Simulation summary

1. hcp Mg (P63/mmc), +1.5% biaxial strain in the (0001) plane, other dimensions held: r2SCAN electronic DOS in a window of about ±0.2 eV centered on the Fermi energy 0.397 states/eV per atom, average Fermi velocity 9.285 10⁵ m/s, direction-averaged ωp 7.420 eV, free-carrier plasma energy in the ab plane 7.297 eV, c-axis Drude plasma frequency 7.659 eV, ⟨ρλ⟩ (orientational average) 10.44 10⁻¹⁶ Ω m²
2. fcc VH2, ε_biax = -1.5% in the (001) plane: PBEsol electronic DOS in a window of about ±0.2 eV centered on the Fermi energy 0.445 states/eV per atom, average Fermi velocity 3.598 10⁵ m/s, direction-averaged ωp 5.234 eV, free-carrier plasma energy in the ab plane 5.134 eV, c-axis Drude plasma frequency 5.427 eV, ⟨ρλ⟩ (orientational average) 6.999 10⁻¹⁶ Ω m²
3. Nb2C (P-3m1), pressure: 3 GPa: PBEsol electronic DOS in a window of about ±0.2 eV centered on the Fermi energy 0.485 states/eV per atom, average Fermi velocity 3.091 10⁵ m/s, ⟨ρλ⟩ (orientational average) 17.38 10⁻¹⁶ Ω m², in-plane ρ0 × λ (⊥ c) 17.61 10⁻¹⁶ Ω m², ρλ product along [001] 16.94 10⁻¹⁶ Ω m²
4. Mo2WRu (Fm-3m): LDA electronic DOS in a window of about ±0.2 eV centered on the Fermi energy 1.254 states/eV per atom, average Fermi velocity 3.987 10⁵ m/s
5. NaNSe3 (R-3c): PBE electronic DOS in a window of about ±0.2 eV centered on the Fermi energy 0.729 states/eV per atom
6. Lu3PbC (Pm-3m): PBEsol electronic DOS in a window of about ±0.2 eV centered on the Fermi energy 0.420 states/eV per atom, Hill-averaged shear modulus GH 70.03 GPa, Young's modulus (Voigt–Reuss–Hill average) 167.4 GPa, C11 201.9 GPa, C12 36.26 GPa, C44 62.61 GPa
7. Zn5Sr (P6/mmm): LDA electronic DOS in a window of about ±0.2 eV centered on the Fermi energy 0.325 states/eV per atom
8. RuIr (P-3m1): WC electronic DOS in a window of about ±0.2 eV centered on the Fermi energy 0.849 states/eV per atom, average Fermi velocity 5.392 10⁵ m/s